Simulation summary

Formula & Symmetry & System & Functional & Remark & ⁶⁷Zn HFC tensor eigenvalue of least magnitude [MHz] & Intermediate-magnitude principal value of the ⁶⁷Zn hyperfine tensor [MHz] & ⁶⁷Zn HFC tensor eigenvalue of greatest magnitude [MHz] \\
\hline
IGZO & P2/m, No. 10 & Sn–Zn complex (Sn$_{Ga}$–Zn$_{Ga}$), Ga and Zn ordered in rows, charge +1, spin 1/2, about C1 symmetry, nucleus: Zn with 4 O at 1.95 to 2.11 Å, part of the defect, 2.11 Å from the atom with the most spin & HSE06 & the isotropic part lacks core polarization & -10.0 & -10.7 & -11.8 \\
wurtzite ZnO & P63mc & N on O's site next to Na on Zn's site, charge -1, spin 1/2, about C3v symmetry, nucleus: Zn with 1 N at 1.93 Å and 3 O at 1.98 to 2.01 Å, 1.93 Å from the atom with the most spin, mean of 3 alike & HSE06 & the isotropic part lacks core polarization & -24.5 & -26.1 & -31.8 \\